Q: What does r2SCAN give for C2 In1 P1 Zr4 [P-6m2, #187]?
A: The ħω_p is 3.76 eV, the rms band velocity at the Fermi level is 4.91 ×10⁵ m/s, the figure of merit ρ0λ is 17.9 ×10⁻¹⁶ Ω m², the min. plasma freq. is 1.45 eV, the maximum plasma energy ħω_p is 4.49 eV and the best-axis ρλ is 12.7 ×10⁻¹⁶ Ω m².

Task: estimate the HSE06 result for Ca2 P3 Zn2 [C2/m, #12].
Answer: calculated Eg (direct) 1.03 eV and calculated band gap with SOC 0.98 eV

Q: What does r2SCAN give for In5 Rh1 Zr1 [P4/mmm, #123]?
A: The reflection dip wavelength λ_dip is 480 nm and the reflectivity at the dip wavelength is 51 %.

Task: estimate the r2SCAN result for HfNiRhSn [F-43m].
Answer: ε2 at 3 eV excluding the intraband (Drude) term 12 and ε2 at 5 eV excluding the intraband (Drude) term 16